Calculations on the cation-first InAs/Ga2In2PAs3 interface with Ga2In2PAs3 under +1.75% strain with PBEsol yield a strain magnitude in the barrier of 2.72 %.
Calculations on the cation-first AlSb/GaSb interface with GaSb under −2% strain with PBEsol yield a strain magnitude in the barrier of 2.73 %.
With PBEsol, we obtain for the cation-first CdSe/GaInAs2 interface with GaInAs2 under +2.5% strain a strain magnitude in the barrier of 1.01 %.
With PBEsol, we obtain for the cation-first GaIn3P4/Ga3InAs4 interface with Ga3InAs4 under +0.8% strain a strain magnitude in the barrier of 0.778 %.
Calculations on cation-first Mg2Cd2Se3Te/In2PAs at +0.5% strain with P–Zn pairs with PBEsol yield a strain magnitude in the barrier of 1.81 %.
With PBEsol, we obtain for the cation-first AlGa3As4/Ga3InAs4 interface with Ga3InAs4 under −1% strain a strain magnitude in the barrier of 0.800 %.
With PBEsol, we obtain for the cation-first CdS/Ga3InAs4 interface with Ga3InAs4 under +0.8% strain a strain magnitude in the barrier of 0.191 %.
Calculations on a layer of Al3GaP4 on +1.4%-strained GaP, starting with the anion plane with PBEsol yield a strain magnitude in the barrier of 0.954 %.
Calculations on the cation-first GaIn3P4/GaAs interface with GaAs under +0% strain with PBEsol yield a strain magnitude in the barrier of 1.87 %.
With PBEsol, we obtain for the cation-first AlIn3As4/GaSb interface with GaSb under −0.5% strain a strain magnitude in the barrier of 1.63 %.
With PBEsol, we obtain for Al4AsSb3 on Ga3InAs4 at +1% strain, cation first a strain magnitude in the barrier of 3.53 %.
Calculations on the cation-first CdSe/InAs interface with InAs under −0.65% strain with PBEsol yield a strain magnitude in the barrier of 0.568 %.
With PBEsol, we obtain for the cation-first Al3GaAsSb3/In2PAs interface with In2PAs under +0.3% strain a strain magnitude in the barrier of 0.452 %.
Calculations on the cation-first AlInP2/SiGe interface with SiGe under −1% strain with PBEsol yield a strain magnitude in the barrier of 3.09 %.
With PBEsol, we obtain for the cation-first AlP/Si3Ge interface with Si3Ge under +1% strain a strain magnitude in the barrier of 1.45 %.
Calculations on the cation-first Ga3InAs2Sb2/InAs interface with InAs under −0.5% strain with PBEsol yield a strain magnitude in the barrier of 1.11 %.
With PBEsol, we obtain for SiGe3 on SiGe at +2.2% strain, with Ga–Sb pairs a strain magnitude in the barrier of 1.10 %.
With PBEsol, we obtain for the cation-first AlIn3As2Sb2/InAs interface with InAs under +0.8% strain a strain magnitude in the barrier of 1.14 %.
Calculations on the cation-first In4P3As/Ga3InAs3Sb interface with Ga3InAs3Sb under −1.5% strain with PBEsol yield a strain magnitude in the barrier of 2.36 %.
With PBEsol, we obtain for cation-first Mg2Zn2Se3Te/In2PAs at −0.3% strain with As–Be pairs a strain magnitude in the barrier of 1.06 %.
Calculations on the cation-first Ga3InPAs3/GaAs interface with GaAs under +0% strain with PBEsol yield a strain magnitude in the barrier of 0.911 %.
Calculations on the cation-first GaIn3P2As2/AlGa3As2Sb2 interface with AlGa3As2Sb2 under +0.8% strain with PBEsol yield a strain magnitude in the barrier of 1.13 %.
With PBEsol, we obtain for a layer of GaInAs2 on +0%-strained Ga2AsSb, starting with the anion plane a strain magnitude in the barrier of 0.213 %.
With PBEsol, we obtain for the cation-first MgCd3Se4/GaIn3As4 interface with GaIn3As4 under +0% strain a strain magnitude in the barrier of 1.08 %.